Computed values

With DFT-PBE, we obtain for Y2Ni3Ge4 (space group Cmce) a largest single-site spin moment (m_max) of 0.000 μ_B.

Calculations on AgV3F10 (space group Fdd2) with PBE+U yield a largest single-site spin moment (m_max) of 1.910 μ_B.